When an O atom (in C2H3O2; bonded to C, and to Si of the surface) of reacted acetic acid (split into C2H3O2 (on Si) and H (on O)) on dried amorphous SiO2, with strained, exposed Si and 1.4 free OH per nm² (coverage 0.69 per nm²) is calculated with PBEsol ΔSCF on r2SCAN+rVV10 geometries (remark: its lab check passed, but had no case like this; one small patch, and a learned potential made the glass; the surface is metastable, as it has a lower form; other products may be lower), the O 1s XPS peak position on a binding-energy scale zeroed at the adsorbate-free surface's vacuum level and calibrated with one measured line is 539.16 eV and the binding energy offset of the oxygen 1s photoemission peak from the substrate's own peak is 0.99 eV. When a surface O atom (bonded to H and Al, and to B of the adsorbate; 0.6 Å below the adsorbate-free surface's top heavy atom) beside intact adsorbed BMe3 on amorphous Al2O3 with 7.2 OH per nm² (coverage 0.90 per nm²) is calculated with PBEsol ΔSCF on r2SCAN+rVV10 geometries (remark: its lab check passed, but had no case like this; one small patch, and a learned potential made the glass; the surface is metastable, as it has a lower form), the O 1s XPS peak position on a binding-energy scale zeroed at the adsorbate-free surface's vacuum level and calibrated with one measured line is 537.36 eV and the binding energy offset of the oxygen 1s photoemission peak from the substrate's own peak is 1.32 eV. When a surface O atom (bonded to H and Hf, and to Sn of the adsorbate; 0.1 Å above the adsorbate-free surface's top heavy atom) beside reacted Sn(NMe2)4 (turned into C8H25N4Sn (with H from the slab, on Hf and O)) on hydroxylated monoclinic HfO2(-111), with 2.3 terminal OH and 2.3 bridging OH per nm² (coverage 0.76 per nm²) is calculated with r2SCAN ΔSCF on r2SCAN+rVV10 geometries (remark: its lab check passed, but had no case like this; other products may be lower), the O 1s XPS peak position on a binding-energy scale zeroed at the adsorbate-free surface's vacuum level and calibrated with one measured line is 537.36 eV, the binding energy offset of the oxygen 1s photoemission peak from the substrate's own peak is 2.15 eV, the O 1s initial-state shift vs. the substrate line is 1.29 eV and the ΔBE_final(O 1s) vs. substrate peak is 0.86 eV.